First-principles data

amorphous InGaZnO4 of low density (5.53 g/cm³), In atom (neighbours O at 2.07, 2.14, 2.32 and 2.52 Å; H at 1.69 Å; nearest metal Zn at 3.17 Å; 1.69 Å from the defect) at an O vacancy holding two H (charge 0; as two H on metals; the missing O was bonded to 2 In and 2 Zn; nearest metals In at 2.0 Å, Zn at 2.2 Å, In at 2.3 Å, Zn at 2.5 Å and Zn at 3.5 Å) by HSE06 ΔSCF on r2SCAN geometries (remark: not checked against measurements; a learned potential made the glass) -> indium 3d core-level binding energy minus its mean value in the film without defects -0.05 eV